According to RPBE on r²SCAN geometries, Sn on Rh's site at the top of the slip by 1/6[11-2] on (111) in Rh in Fm-3m (remark: not checked against measurements) has a segregation energy (on the site nearest the fault plane, negative if bound) of -0.164 eV.
At the harmonic transition-state theory on RPBE//rev-vdW-DF2 level, the reaction Mo((CH3)3CN)* → Mo(CH3C(CH2)(CH3)N)* + H* on Si-terminated Mo3Si(110) (remark: the barrier may be too low, as DFT didn't follow the whole path) shows a log10 of the forward rate constant in s⁻¹ (200 °C) of 4.2, a log10 of the forward rate constant in s⁻¹ (300 °C) of 5.6, a log10 of the forward rate constant in s⁻¹ (400 °C) of 6.6 and a log10 of the backward rate constant in s⁻¹ (300 °C, per site at unit coverages) of 13.1.
At the PBEsol level, the band of the Si-H stretch of SiH bonded to three C (5 modes per cell) at the reacting site before the step Si-H* + MoO2Cl2 → Si-MoO2Cl* + HCl on H-terminated 4H-SiC(0001) (one H per surface Si atom) (lateral cell size 1.0 nm²) (remark: not checked against measurements) shows an infrared intensity (per cell, field normal to the surface) of 62 km/mol.
At the LAK level, SrNi2Ge in P63/mmc (r2SCAN structure) shows a product ρλ of resistivity and mean free path (constant mean free path, along a) of 7.54 ×10⁻¹⁶ Ω m², a product ρλ of resistivity and mean free path (constant mean free path, along c) of 97.3 ×10⁻¹⁶ Ω m² and a product ρλ of resistivity and mean free path (constant mean free path, from the conductivity's mean over directions) of 10.9 ×10⁻¹⁶ Ω m².
At the PBEsol on r²SCAN geometries level, amorphous W2N with one W atom replaced by P (averaged over the different sites) (remark: not checked against measurements; a learned potential made the glass) shows a substitution energy (against bulk P and bulk W) of -0.64 eV.
At the ωB97M-V//ωB97X-D3(BJ) level, the reactant complex of the gas-phase reaction MoH2Cp2 + SiH3NHSiH3 → MoH(N(SiH3)2)Cp2 + H2 (singlet; second reactant: a molecular model of an imide bridge; surface modeled: silicon nitride) (remark: not checked against measurements) shows an enthalpy at 298 K relative to the separated reactants of -30.7 kJ/mol.
According to harmonic transition-state theory on r²SCAN+rVV10//rev-vdW-DF2, the Ir(111) surface reaction step IrCl3(s) + Si(CH3)3(s) → IrCl2(s) + SiCl(CH3)3(s), with (s) denoting an adsorbed surface species (remark: the same calculation in rev-vdW-DF2 missed its lab check on barriers; a bond is so stretched that an adsorbate may be little more than its pieces) has a log10 of the backward rate constant in s⁻¹ (300 °C, per site at unit coverages) of 1.9.
According to r2SCAN, a Mo vacancy (V_Mo) in molybdenite (molybdenum disulfide) in #194 (net magnetization 0 μB (q = 0), 1 μB (q = -1)) (remark: the spin is unsure; may be a broken-symmetry spin state) has a mass-weighted displacement ΔQ between the charge states (0/-1) of 0.38 amu^½ Å and a largest displacement of an atom between the charge states (0/-1) of 0.02 Å.
At the r²SCAN + T-matrix and Boltzmann transport level, a substitutional P impurity at the In site (P_In) in indium gallium zinc oxide in #160 (ordered structure, charge state +2, phonon-carrier scattering neglected, defect concentration 1×10²⁰ cm⁻³, directionally averaged) (remark: this method missed its lab check on dopants that give free carriers; the defect's scattering is probably a little low; the real, disordered material conducts heat much less well) shows a lattice thermal conductivity at 200 K of 32.0 W/(m K), a lattice thermal conductivity at 400 K of 14.7 W/(m K) and a lattice thermal conductivity at 600 K of 9.71 W/(m K).
According to HSE06, Si on Ga's site next to a vacancy of Ga in β-Ga2O3 in C2/m (charge -1, spin 1/2, on the Ga site with 4 O at a mean 1.84 Å and the Ga site with 4 O at a mean 1.84 Å, about Cs symmetry, nucleus: O with 4 Ga at 1.87 to 2.12 Å, 2.56 Å from the atom with the most spin, mean of 2 alike) (remark: this charge is never the stable one) has a net p spin on the atom (in its PAW sphere) of 0.036 electrons.
At the ωB97M-V//ωB97X-D3(BJ) level, gaseous InMe3(NCMe) (name: (acetonitrile)trimethylindium) shows a change in the cation's energy on relaxing from the neutral's geometry of -1.06 eV.
According to RPBE//rev-vdW-DF2, the reaction CHCHCHCO* + O* → CCHCHCO* + OH* on the Ru(0001) surface (remark: not checked against measurements) has a reaction energy (each species adsorbed separately) of 0.33 eV.
According to rev-vdW-DF2, InI3 on an otherwise clean Cu(111) surface (undissociated, 1.14 molecules/nm²) (remark: the same calculation in r2SCAN+rVV10 missed its lab check; partly dissociated, with a bond stretched by over 18%; counts from the monomer, though the vapour can be largely dimers; at best metastable, as a reacted form is lower in r2SCAN+rVV10) has an adsorption energy (negative if bound) of -3.05 eV.
According to r2SCAN, a Ga atom (bonded to 4 O at 1.85 to 1.87 Å) in amorphous ternary oxide containing indium and gallium in a mole ratio of 1 to 5 (quenched, defect-free, sample ID 1) (remark: such values missed their lab check; a learned potential made the glass) has a quadrupole coupling C_Q of ⁷¹Ga of -12.5 MHz and a field-gradient asymmetry η of 0.82.
According to ωB97M-V//ωB97X-D3(BJ), gaseous Zr(NEt2)2 (name: bis(diethylamido)zirconium) (remark: a ground state's spin is unsure; spin-contaminated; not a one-electron transition, so may not be a spectrum's first strong band) has a Zr 4d share of the orbital emptied by vertical ionization of 52 %, a Zr 5s share of the orbital emptied by vertical ionization of 44 % and a root-mean-square radius of the orbital emptied by vertical ionization of 1.9 Å.
According to CCSD(T)//ωB97X-D3(BJ), the dissociative (e,2e) reaction of gas-phase MoH2Cl2 leading to neutral MoH2Cl and the Cl⁺ ion (remark: not checked against measurements) has a thermochemical threshold energy at 0 K of 16.87 eV.
At the rev-vdW-DF2 level, BOC(CH3)(CHC(CH3)(O))(a) fragmentation to acac(a) + B(a) on (321)-oriented molybdenum (acac: acetylacetonate) (remark: this method missed its lab check) shows an activation barrier from the adsorbed reactant of 0.57 eV.
At the r²SCAN+rVV10 level, benzotriazole adsorbed on amorphous Si3N4, surface groups: 4.3 NH2/nm² + 4.3 NH/nm² (lateral cell area: 1.16 nm²) (remark: one patch of a glass that a learned potential made; the slab has a lower form) shows a change in the cell's dipole moment on adsorption (positive if its positive end points outward) of -0.10 e Å, a zero-point correction to the adsorption energy of 0.03 eV and a harmonic entropy of adsorption (250 °C, 1 bar) of -173 J/(mol K).
According to CCSD(T)//ωB97X-D3(BJ), the dissociation of CoF(CO)2 into Co(CO)2 and F in the gas phase (remark: not checked against measurements) has a bond dissociation energy at 0 K of 4.49 eV.
According to transition-state theory on RPBE, a single Ni adatom on Ni(111) (remark: the same calculation in r2SCAN+rVV10 missed its lab check on barriers; only a scale, as the barrier is under 3 kT) has a rate per path of hopping in the easiest direction (100 °C) of 1.2e+11 s⁻¹, a rate per path of hopping in the easiest direction (250 °C) of 2.7e+11 s⁻¹ and a rate per path of hopping in the easiest direction (400 °C) of 4.4e+11 s⁻¹.
At the r²SCAN+rVV10 level, a 5-atom Ta cluster on α-cristobalite SiO2(101) with 4.9 F per nm² (lowest heaped or upright form) (remark: the program warned about an electronic state) shows a shortest Ta-Ta distance within the cluster of 2.49 Å, a shortest distance to a surface O atom of 2.21 Å, a net Bader charge on the cluster of 1.29 e, a net Hirshfeld spin moment on the cluster of 1.0 μB and an adhesion energy against the free cluster frozen in this shape (positive if bound) of 2.54 eV.
According to r2SCAN, zincblende AlN with 16.7% Sc cation substitution (unstressed, disorder represented by a single Al40Sc8N48 quasirandom cell) has a lattice constant a of 4.454 Å.
At the harmonic transition-state theory on optB88-vdW//rev-vdW-DF2 level, the reaction dmap* → CH3CHCH2N(CH3)CH3* + O* on Al-terminated θ-CuAl2(001) (dmap: 1-dimethylamino-2-propoxide) (remark: the same calculation in rev-vdW-DF2 missed its lab check on barriers; a structure isn't fully relaxed) shows a log10 of the forward rate constant in s⁻¹ (200 °C) of 4.5, a log10 of the forward rate constant in s⁻¹ (300 °C) of 6.2, a log10 of the forward rate constant in s⁻¹ (400 °C) of 7.3 and a log10 of the backward rate constant in s⁻¹ (300 °C, per site at unit coverages) of -6.7.
According to HSE06 ΔSCF on r²SCAN geometries, a Zn atom (neighbours O at 1.95, 2.03, 2.09, 2.09 and 2.21 Å; nearest metal Zn at 2.67 Å; 2.82 Å from the defect) at interstitial H (charge +1; as a hydroxyl; nearest metals Zn at 2.4 Å, Zn at 2.5 Å, Zn at 2.6 Å, Zn at 2.8 Å and Zn at 2.9 Å) in amorphous multicomponent oxide with In, Ga and Zn cations in a mole ratio of 1:3:6 (remark: not checked against measurements; a learned potential made the glass; includes a lasting rearrangement of the glass; without the cell's charged background, about 0.2 eV higher per unit of positive charge) has a core-level Zn 2p binding-energy shift (relative to its element's mean in the defect-free film) of -0.28 eV.
At the RPBE level, S substituting for Si at the coincidence interface of tetragonal MoSi2(110) with N-terminated wurtzite AlN(000-1) (solute coverage 1 atom per 0.71 nm², 4:9 coincidence cell, 0.1° rotation, AlN strained -2.8% and -3.1%) (remark: not checked against measurements; an idealized interface, with no sites tried inside the AlN) shows a segregation energy from a substitutional site in bulk MoSi2 (negative if bound) (most stable site) of -1.27 eV.
According to harmonic transition-state theory on optB88-vdW//rev-vdW-DF2, splitting of chemisorbed CHOH into adsorbed HCO and a hydrogen adatom on Si-terminated C54-type TiSi2(111) (remark: the same calculation in rev-vdW-DF2 missed its lab check on barriers) has a log10 of the forward rate constant in s⁻¹ (200 °C) of 9.1, a log10 of the forward rate constant in s⁻¹ (300 °C) of 9.8, a log10 of the forward rate constant in s⁻¹ (400 °C) of 10.3 and a log10 of the backward rate constant in s⁻¹ (300 °C, per site at unit coverages) of 1.8.
According to r²SCAN+rVV10, wurtzite Al0.67Sc0.33N containing 16.7 at.% yttrium relative to total cations ((0001) epitaxial film, -1% biaxial strain, alloy modeled by one Al24Sc16Y8N48 SQS) has a mean Bader charge of Al of 2.49 e, a mean Bader charge of Sc of 1.88 e, a mean Bader charge of Y of 1.96 e and a mean Bader charge of N of -2.19 e.
According to one-shot HSE06 on r²SCAN+rVV10 orbitals and geometries, free-standing wz-GaN(11-20) (bulk space group P6_3mc, thickness of 10 cation layers) (uncovered surfaces) (remark: not checked against measurements) has a surface energy (mean of both faces) of 1.87 J/m² and an energy relative to the bulk wurtzite (P63mc) phase of 334.8 meV per cation.
At the detailed balance with unit sticking on rev-vdW-DF2 level, SiH2Br2 adsorbed on Si-terminated tetragonal WSi2(112) (remark: this method missed its lab check on binding energies) shows a log10 of the desorption rate constant in s⁻¹ (200 °C) of 12.0, a log10 of the desorption rate constant in s⁻¹ (300 °C) of 12.6 and a log10 of the desorption rate constant in s⁻¹ (400 °C) of 13.1.
At the r2SCAN level, substitutional As on the In sublattice at an anti-phase boundary on (110) in indium arsenide in #216 (laterally displaced from the ideal structure, net charge 0 e (e > 0)) shows a Bader charge of As (on the site nearest the fault plane) of -0.02 e, a distance from As to its nearest atom (on the site nearest the fault plane) of 2.535 Å, a Bader charge of As (far from the fault) of 0.26 e, a distance from As to its nearest atom (far from the fault) of 2.619 Å and a relaxation volume (far from the fault) of 0.8 Å³.
According to r2SCAN, the [001] symmetric tilt GB Σ25(710) of body-centred cubic Ta has a radius of the largest interstitial hole, to the nearest nucleus of 2.44 Å.
According to r²SCAN on HSE06 geometries, Cu in an interstitial position (Cu_i) in baddeleyite-type hafnium oxide (charge +2, spin 1/2, about Ci symmetry, nucleus: O with 1 Cu at 1.90 Å and 3 Hf at 2.14 to 2.20 Å, 1.9 Å from the atom with the most spin, mean of 2 alike) (remark: in a test radical the isotropic part was over 25% off the all-electron value) has an isotropic ¹⁷O hyperfine coupling a of -35.9 MHz and an axial ¹⁷O hyperfine coupling b (A∥ = a + 2b) of -18.6 MHz.